Task: estimate the DFT-r2SCAN result for ZrO2 (P4_2/nmc) (tetragonal structure, in shear on (011) along [100], other stresses relaxed).
Answer: separation of the zirconium–oxygen neighbours most extended by the load when sheared to 0% strain 2.399 Å, separation of the zirconium–oxygen neighbours most extended by the load when sheared to 1.4% strain 2.442 Å, separation of the zirconium–oxygen neighbours most extended by the load when sheared to 2.4% strain 2.491 Å, separation of the zirconium–oxygen neighbours most extended by the load when sheared to 3% strain 2.519 Å, separation of the zirconium–oxygen neighbours most extended by the load when sheared to 3.5% strain 2.550 Å and separation of the zirconium–oxygen neighbours most extended by the load when sheared to 3.9% strain 2.580 Å